Calculated properties

Hg2Zn8S2Te3Se5 (C2) by HSE → median optical excitation energy 5.749 eV
RuNi2Ga3 (P4/mmm) by GGA-PBEsol → ΔH$_{f}$ -0.39 eV atom⁻¹